{"compound": "reaction Al(CH3)(Cp)* → Al(CH3)* + (Cp)* on Al/Ru-terminated RuAl(110)", "method": "rev-vdW-DF2", "remark": "this method missed its lab check; an adsorbate's ring lies on the surface, and has nearly left its metal", "intrinsic activation energy of the surface step, from the adsorbed reactant [eV]": 0.11}